We ran DFT (r2SCAN) on tetragonal O5 Ta1 V1 [P4/n] (at 600 K) and found that its upper cut-off frequency enclosing 50% of the integrated spectral thermal conductivity κ(ω) is 68 1/cm and its upper cut-off frequency enclosing 90% of the integrated spectral thermal conductivity κ(ω) is 324 1/cm.

When phenakite (beryllium silicate) (at 600 K) is calculated with DFT (r2SCAN), the upper cut-off frequency enclosing 50% of the integrated spectral thermal conductivity κ(ω) is 126 1/cm and the upper cut-off frequency enclosing 90% of the integrated spectral thermal conductivity κ(ω) is 295 1/cm.

We ran DFT (r2SCAN) on monoclinic F8 Mg2 Pd1 [C2/m] (at 600 K) and found that its upper cut-off frequency enclosing 50% of the integrated spectral thermal conductivity κ(ω) is 61 1/cm and its upper cut-off frequency enclosing 90% of the integrated spectral thermal conductivity κ(ω) is 239 1/cm.

When Zn2CrN3 [Cmc21] (at 600 K) is calculated with DFT (r2SCAN), the upper cut-off frequency enclosing 50% of the integrated spectral thermal conductivity κ(ω) is 63 1/cm and the upper cut-off frequency enclosing 90% of the integrated spectral thermal conductivity κ(ω) is 114 1/cm.

When eta2-CuAl [C2/m] (at 300 K) is calculated with DFT (r2SCAN), the upper cut-off frequency enclosing 50% of the integrated spectral thermal conductivity κ(ω) is 61 1/cm and the upper cut-off frequency enclosing 90% of the integrated spectral thermal conductivity κ(ω) is 142 1/cm.

We ran DFT (r2SCAN) on ZrO2 [P42/nmc] (at 300 K) and found that its upper cut-off frequency enclosing 50% of the integrated spectral thermal conductivity κ(ω) is 143 1/cm and its upper cut-off frequency enclosing 90% of the integrated spectral thermal conductivity κ(ω) is 416 1/cm.

When monoclinic Ca1 Mg5 S6 [C2/m] (at 600 K) is calculated with DFT (r2SCAN), the upper cut-off frequency enclosing 50% of the integrated spectral thermal conductivity κ(ω) is 92 1/cm and the upper cut-off frequency enclosing 90% of the integrated spectral thermal conductivity κ(ω) is 232 1/cm.

When TeSe2 [C2] (at 600 K) is calculated with r²SCAN+rVV10, the upper cut-off frequency enclosing 50% of the integrated spectral thermal conductivity κ(ω) is 34 1/cm and the upper cut-off frequency enclosing 90% of the integrated spectral thermal conductivity κ(ω) is 66 1/cm.